- rutile SnO2, Rh substituting for Sn, charge +1, spin 1, about D2h symmetry, nucleus: Sn with 6 O at 2.05 to 2.13 Å, 3.73 Å from the atom with the most spin, mean of 4 alike: DD-PBE0 on HSE06 geometries (remark: the isotropic part lacks core polarization) isotropic component of the tin-119 hyperfine tensor 13.6 MHz, ¹¹⁹Sn dipolar hyperfine coupling T (A∥ = a_iso + 2T) 0.40 MHz
- β-Ga2O3 (C2/m), Sn–O complex (Sn_Ga–O_i), charge 0, spin 1/2, on the Ga site with 6 O at a mean 2.00 Å, about C1 symmetry, nucleus: Sn with 7 O at 2.04 to 2.20 Å, part of the defect, 2.2 Å from the atom with the most spin: PBEsol on HSE06 geometries (remark: this charge is never the stable one; the isotropic part lacks core polarization) isotropic component of the tin-119 hyperfine tensor 251 MHz, ¹¹⁹Sn dipolar hyperfine coupling T (A∥ = a_iso + 2T) 7.24 MHz